Calculated properties

Task: estimate the DFT (r2SCAN) result for an O atom (bonded to 1 Ga and 2 Zn at 1.82 to 1.94 Å) in amorphous In-Ga-Zn oxide (In:Ga:Zn = 1:3:6) (defect-free, quenched sample 7) (remark: such values missed their lab check; a learned potential made the glass; the sign means little, as η is near 1).
Answer: NQCC C_Q for ¹⁷O -3.05 MHz and asymmetry parameter η of the electric field gradient tensor 0.95

Task: estimate the HSE06 on r²SCAN geometries result for an O atom (bonded to 4 In; 3.49 Å from the defect) at interstitial H (charge -1; as a hydroxyl; nearest metals Zn at 2.4 Å, Zn at 2.6 Å, In at 2.7 Å, In at 2.8 Å and In at 2.8 Å) in a-InZnO (In:Zn = 2:1) (remark: such values missed their lab check; a learned potential made the glass; it may ionize in a larger cell; metals trap two of the electrons, and in HSE06 such forms are almost never as stable as charge +1).
Answer: NQCC C_Q for ¹⁷O 2.09 MHz

Task: estimate the DFT (r2SCAN) result for an O atom (bonded to 2 Ga and 1 Zn at 1.81 to 1.98 Å) in amorphous Ga-Zn oxide (Ga:Zn = 5:1) (defect-free, quenched sample 5) (remark: such values missed their lab check; a learned potential made the glass).
Answer: NQCC C_Q for ¹⁷O 6.07 MHz and asymmetry parameter η of the electric field gradient tensor 0.02

Q: What does HSE06 on r²SCAN geometries give for an O atom (bonded to 3 In and 1 Zn; 3.46 Å from the defect) at an O vacancy with one H 3.6 Å away (charge -1; as H on metal; the missing O was bonded to 2 In, 1 Ga and 1 Zn; the metals nearest to the vacant site are Zn at 1.8 Å, In at 1.8 Å, Zn at 2.5 Å, In at 2.7 Å and In at 3.5 Å) in amorphous indium gallium zinc oxide with an atomic ratio of In:Ga:Zn = 4:1:1 (remark: such values missed their lab check; a learned potential made the glass; it may ionize in a larger cell; metals trap two of the electrons, and in HSE06 such forms are almost never as stable as charge +1)?
A: The NQCC C_Q for ¹⁷O is 2.71 MHz.